Crystal  Space group  Case  Theory  Remark  Result  experiment
Zr₃Si₃N₈  R3  neutral interstitial Cu atom (Cuᵢ), relative to the pure elements, supercell of 28 atoms  PET-OMat-S (machine-learned potential)  -  E_form 2.07 eV  -
Zr5Be  R32  -  DFT (PBE)  doubtful: the cell and its end members may not have kept one structure  mixing enthalpy (reference states: Be and Zr, both in space group P63/mmc) 115.9 meV atom⁻¹  -
MnLaSi  P4/nmm  -  DFT (r2SCAN)  -  net magnetic moment μ 0.62 μB/atom  saturation moment per atom 0.08 μB (PbFCl type)
rock salt CsCl  -  neutral Cs vacancy defect (VCs), cell size N_atoms = 32  RPBE  doubtful: the moment doesn't fit the electron count, so bands are partly filled on this k-mesh  net spin magnetic moment per cell 0.881 Bohr magnetons; maximum spin magnetic moment on a single atom 0.114 Bohr magnetons  -
Sb₂TeSe₂  -  sheet  DFT (PBEsol)  -  mean nearest-neighbour (NN) spacing 2.738 Å; vertical height h between the lowest and highest atoms 6.693 Å; lattice parameter along the a axis 4.070 Å; unit-cell edge length b 9.677 Å; Se–neighbour distance averaged over the 3 closest atoms 2.811 Å; Te–neighbour distance averaged over the 3 closest atoms 2.971 Å  -
V₂Ti₄ZrHfSi₈  Cmmm  -  DFT (PBEsol)  -  ΔEf -0.52 eV atom⁻¹  -
ordered Zr₀.₅Ti₀.₅Si  P2₁/m  neutral Ti vacancy defect (VTi), relative to the pure elements, supercell of 32 atoms  DFT (r2SCAN)  doubtful: it includes the strain energy of another functional's geometry  E_form 3.45 eV  -
La2NiSi3  P-6m2  (11-20) surface, 6.0 Å film  DFT (PBE)  doubtful: it includes the strain energy of another functional's geometry  E_surf 1.09 J m-2  -
rock salt ZrN(0 0 1)  -  film 18.2 angstroms in thickness  DFT (PBEsol)  -  E_surf 1.59 J m-2  -
ordered Mg₀.₂₅Cd₀.₇₅O  Amm2  -  hybrid DFT (HSE06)  -  theoretical min. direct gap 1.707 eV  -
Pd₂Co₃(1 1 0)  I4/mmm  film 7.4 angstroms in thickness  DFT (PBEsol)  -  theoretical energy band gap 0.00 eV  -
hexagonal La2O3  P-3m1  (001) surface, 6.0 Å film  DFT (PBEsol)  -  EA 1.72 eV  La2O3 (P-3m1): electron affinity 1.9 eV
Nb₆O₃Si₂C  C2  -  DFT (r2SCAN)  -  electronic DOS in a window of about ±0.4 eV centered on the Fermi energy 0.416 states/eV per atom  -
rh-In₂O₃(0001)  -  film 9.7 angstroms in thickness  DFT (PBEsol)  -  E_surf 1.20 J m-2  -
HfPdO₃(112̄0)  R3̄  film 5.5 angstroms in thickness  DFT (r2SCAN)  doubtful: the cells may differ in a second way, such as a distortion that only some of them made, so their differences needn't come from the stated change  theoretical energy band gap 1.30 eV  -
SnMgAs₂(112̄0)  R3m  film 8.6 angstroms in thickness  DFT (PBE)  -  ionisation energy 5.08 eV  -
HfZrN2  P4/mmm  -  PET-OMat-S (machine-learned potential)  -  softest optical mode frequency at q = 0 (negative if unstable) 169.4 cm⁻¹  -
NbW₂C₃  Cm  -  SevenNet-l3i5 (machine-learned potential)  -  volume per atom 10.8 Å³ per atom  -
In2GaAlAs4  Pmm2  -  PET-OMat-S (machine-learned potential)  -  shear modulus (VRH average) 30.09 GPa; E_VRH 76.18 GPa; Poisson's ratio νH in the Hill approximation 0.266; theoretical Vickers hardness (Hv, empirical model) 4.543 GPa; longitudinal sound speed in the polycrystalline material 4.388 km s⁻¹; polycrystalline transverse sound velocity 2.478 km s⁻¹  -
AlIn₄As₂Sb₃(112̄0)  R3m  film 4.5 angstroms in thickness  HSEsol  -  ionisation energy 5.42 eV  -
ordered Zr₀.₅Ti₀.₅Se₂  -  sheet  DFT (PBEsol)  doubtful: the cell and its end members may not have kept one structure  enthalpy of mixing from the two-dimensional end members TiSe₂ and ZrSe₂ of the same structure type 19.82 meV atom⁻¹  -
Cd₂ZnMgO₄  Amm2  -  hybrid DFT (HSE06)  -  theoretical energy band gap 1.91 eV  -
alpha-TiCl₃  -  sheet, 2L  DFT-LDA  -  electronic DOS in a window of about ±0.2 eV centered on the Fermi energy 0.808 states/eV per atom; electron spin polarization in an energy window around EF 98.96 %; maximum spin magnetic moment on a single atom 0.737 Bohr magnetons  -
MoTiTe₄  -  Bi incorporated on the Ti sublattice (BiTi) in a sheet, x_Bi = 16.7%  DFT-LDA  -  work function φ 5.13 eV  -
CuNiO₄(1 1 0)  Imma  film 6.0 angstroms in thickness  DFT (r2SCAN)  -  net magnetic moment μ 0.17 μB/atom  -
Sc₃Y₂N₅(0 1 0)  Immm  film 7.0 angstroms in thickness  DFT (PBE)  -  ionisation energy 3.33 eV  -
Ti₃SeS₂  Cm  Zr incorporated on the Ti sublattice (ZrTi) (next to 3 S and 3 Se), sublattice concentration 1/18  DFT (r2SCAN)  doubtful: it includes the strain energy of another functional's geometry  ΔE_sub -0.12 eV  -
PdK₂H₄  I4/mmm  neutral Pd vacancy defect (VPd), cell size N_atoms = 35  DFT (PBEsol)  doubtful: the average over energy may be far from the value at the Fermi level itself, and can even change the other way  electronic DOS in a window of about ±0.4 eV centered on the Fermi energy 0.195 states/eV per atom  -
FeOsSb₃As  Pm  -  DFT (PBEsol)  -  electronic DOS in a window of about ±0.4 eV centered on the Fermi energy 0.442 states/eV per atom  -
PtCs₂C₂(112̄0)  P3̄m1  film 11.5 angstroms in thickness  DFT (r2SCAN)  -  EA 0.75 eV  -
FeNiB2  Amm2  (010) surface, 7.0 Å film  BLYP  doubtful  work function φ 4.18 eV  -
PtNiCu2  C2/m  (010) surface, 7.9 Å film  DFT (PBEsol)  -  E_surf 2.31 J m-2  -